GaAlSb2 (R3m) / DFT (PBEsol) / unit cell dimension a 4.338 Å / c-axis lattice parameter 21.25 Å